Calculated properties

r2SCAN meta-GGA gives hexagonal Sc₂BiSe [P6₃/mmc, No. 194] a density of 6.54 g/cm³, an energy above competing phases of 86 meV/atom, a cohesive energy of 4.47 eV/atom and a states at Fermi level of 0.57 per eV per atom.
r2SCAN meta-GGA gives AgTa3O8 [P21/c] a density of 8.64 g/cm³, an energy above competing phases of 14 meV/atom and a cohesive energy of 6.85 eV/atom.